{"formula": "inverse spinel zinc orthostannate", "sg": "P4122", "case": "interstitial As atom (As_{i})", "xc": "DD-RSH-CAM", "remark": "the guest may have taken a host atom's site", "shortest As–O separation, defect charge +5 [Å]": 1.81}
{"formula": "rhombohedral perovskite lanthanum aluminate", "case": "substitutional As impurity at the La site (As_{La})", "xc": "DD-RSH-CAM", "shortest As–O separation, defect charge -2 [Å]": 1.94, "displacement of As from the lattice site in charge state -2 [Å]": 0.72}